compound, space group, case, theory, remark, result
BaCo2(AsO4)2, "R-3, no. 148", at a temperature of 300 K, r²SCAN+U, -, cubic forces at classical thermal displacements percent of harmonic 16; four phonon percent of heat carrying phonons scattering 9; tunnelling percent of conductivity 10
Sr2ScInS5, "Cmc21, no. 36", -, r²SCAN, -, largest longitudinal e 0.69 C/m²; largest longitudinal d 9.6 pC/N; largest shear d 8.0 pC/N; size of hydrostatic d 10.3 pC/N; largest longitudinal g 69.4 mV m/N; largest thickness coupling k2 5.0 %
M'-GdTaO4, -, -, PBEsol, -, static permittivity 17.1
ZrVO4, "P21/c, no. 14", -, r²SCAN+U, has imaginary modes, most imaginary phonon frequency -212 cm-1; highest phonon frequency 798 cm-1
Hf2ZrNi4Bi2Sb2, "I-42m, no. 121", negative charge carriers (e⁻), r²SCAN+SOC, "The undoped crystal's own electrons and holes change the coefficient by 10 μV/K or more up to 10¹⁸ per cm³ at 600 K and up to 10¹⁹ at 900 K, and the second set's often at heavier doping and lower temperature too. Those values hang on the gap, and on giving electrons and holes the same relaxation time. HSE06 gives these bands a gap of 0.61 eV", Seebeck coefficient at 600 K (doping 1e+18 per cm³) -437 μV/K; Seebeck coefficient at 600 K (doping 1e+19 per cm³) -460 μV/K; Seebeck coefficient at 600 K (doping 1e+20 per cm³) -273 μV/K; Seebeck coefficient at 600 K (doping 1e+21 per cm³) -115 μV/K
Cu2Ga2SeS3, "C2, no. 5", at a temperature of 600 K, r²SCAN, -, lattice thermal conductivity (a) 4.1 W/(m K); lattice thermal conductivity (b) 3.8 W/(m K); lattice thermal conductivity (c) 4.2 W/(m K)
LaMgGa, "P-62m, no. 189", -, HSE06+SOC, -, undoped conductivity over relaxation time (300 K) 22 ×10¹⁸ per Ω m s; undoped conductivity over relaxation time (600 K) 26 ×10¹⁸ per Ω m s; undoped conductivity over relaxation time (900 K) 33 ×10¹⁸ per Ω m s
RbCd(NO2)3, "R3, no. 146", -, r²SCAN, -, strongest Raman line 119 cm-1; strongest Raman line percent of area 16; strongest Raman line efficiency 99 ×10⁻⁹ per cm per sr; total Raman efficiency 610 ×10⁻⁹ per cm per sr; mean electronic permittivity 2.76